DFT results

r2SCAN predicts that the (001) surface of Fe6GaAl (space group P4/mmm) (FeGa termination above 2 Fe and, on the other side, 2 Fe termination above FeAl) has a surface energy γ̄ (mean of top and bottom surfaces) of 2.21 J m-2 and an azimuthally averaged mean surface stress (tensile > 0) of 2.2 N/m.
r2SCAN predicts that the (10-10) surface of SrCo2Al9 (space group P6/mmm) (2 Al termination above Co and, on the other side, SrAl termination above 2 Al) has a surface energy γ̄ (mean of top and bottom surfaces) of 1.39 J m-2 and an azimuthally averaged mean surface stress (tensile > 0) of 0.8 N/m.
r2SCAN+rVV10 gives the (01-11) surface of gray elemental selenium (a half-occupied layer of Se termination above Se and Se) a surface energy γ̄ (mean of top and bottom surfaces) of 0.26 J m-2 and an azimuthally averaged mean surface stress (tensile > 0) of 0.2 N/m. As measured, Se (P3121) has a mean surface energy of 0.291 J/m² (sessile drop).
r2SCAN gives the (001) surface of Ba5SrAu5 (space group C2/m) (BaAu termination above Au and, on the other side, Ba termination above BaAu) a surface energy γ̄ (mean of top and bottom surfaces) of 0.46 J m-2 and an azimuthally averaged mean surface stress (tensile > 0) of 0.2 N/m.
r2SCAN gives the (100) surface of MnIr2 (space group Cm) (Mn termination above Ir and, on the other side, Ir termination above Mn) a surface energy γ̄ (mean of top and bottom surfaces) of 2.54 J m-2 and an azimuthally averaged mean surface stress (tensile > 0) of 3.1 N/m.
r2SCAN predicts that the (10-11) surface of La2Ni2SbAs (space group P-6m2) (a half-occupied layer of La termination above Ni) has a surface energy γ̄ (mean of top and bottom surfaces) of 1.12 J m-2 and an azimuthally averaged mean surface stress (tensile > 0) of 0.5 N/m.
r2SCAN predicts that the (100) surface of YbIrIn5 (space group P4/mmm) (YbIrIn2 termination above 3 In and, on the other side, 3 In termination above YbIrIn2) has a surface energy γ̄ (mean of top and bottom surfaces) of 0.99 J m-2 and an azimuthally averaged mean surface stress (tensile > 0) of 1.4 N/m.
r2SCAN predicts that the (001) surface of Ca3Pd7Si4 (space group C2/m) (ending in Si over PdSi and, on the other side, ending in Pd over Ca) has a surface energy γ̄ (mean of top and bottom surfaces) of 1.21 J m-2 and an azimuthally averaged mean surface stress (tensile > 0) of -0.3 N/m.
r2SCAN predicts that the (110) surface of CaPt4Au (space group F-43m) (2 Pt termination above CaPt2Au and, on the other side, CaPt2Au termination above 2 Pt) has a surface energy γ̄ (mean of top and bottom surfaces) of 1.38 J m-2 and an azimuthally averaged mean surface stress (tensile > 0) of 2.0 N/m.
r2SCAN predicts that the (001) surface of Y8Si11 (space group Imm2) (ending in 2 Y over 2 Si and 2 Si and, on the other side, ending in 2 Y over 2 Si and Si) has a surface energy γ̄ (mean of top and bottom surfaces) of 1.17 J m-2 and an azimuthally averaged mean surface stress (tensile > 0) of 1.0 N/m.
r2SCAN predicts that the (11-20) surface of Ca3MoO6 (space group R-3) (CaO (out of CaO2) termination above 2 O, Ca, 2 O, 2 Mo, 2 O, Ca, 2 O, CaO2 and 2 Ca and, on the other side, O (out of CaO2) termination above 2 Ca) has a surface energy γ̄ (mean of top and bottom surfaces) of 0.94 J m-2, an energy of occupied surface states above the valence band maximum of 0.39 eV and an azimuthally averaged mean surface stress (tensile > 0) of 0.3 N/m.
r2SCAN gives the (001) surface of Hf2TiPd4As4 (space group Pm) (a half-occupied layer of As termination above Hf and, on the other side, a half-occupied layer of As termination above Pd, Pd, As and Ti) a surface energy γ̄ (mean of top and bottom surfaces) of 1.38 J m-2 and an azimuthally averaged mean surface stress (tensile > 0) of 0.7 N/m.
r2SCAN predicts that the (110) surface of NiRu2Ga3 (space group Cmmm) (Ni termination above Ga and, on the other side, Ga termination above Ru) has a surface energy γ̄ (mean of top and bottom surfaces) of 2.07 J m-2 and an azimuthally averaged mean surface stress (tensile > 0) of 1.5 N/m.
r2SCAN predicts that the (02-21) surface of Sr3CaIrO6 (space group R-3c) (ending in O (out of SrCaO2) over O, Sr, Ir, Sr and O and, on the other side, ending in O over SrCaO (out of SrCaO2) and O) has a surface energy γ̄ (mean of top and bottom surfaces) of 1.33 J m-2 and an azimuthally averaged mean surface stress (tensile > 0) of 0.5 N/m.
r2SCAN gives the (001) surface of SrMgSi2 (space group Pnma) (ending in half a plane of Mg over Si and, on the other side, ending in half a plane of Mg over Mg and Si) a surface energy γ̄ (mean of top and bottom surfaces) of 0.86 J m-2 and an azimuthally averaged mean surface stress (tensile > 0) of 1.2 N/m.
r2SCAN gives the (110) surface of RhPt4 (space group I4/m) (Rh termination above Pt and, on the other side, Pt termination above Pt, Pt and Pt) a surface energy γ̄ (mean of top and bottom surfaces) of 2.25 J m-2 and an azimuthally averaged mean surface stress (tensile > 0) of 2.9 N/m.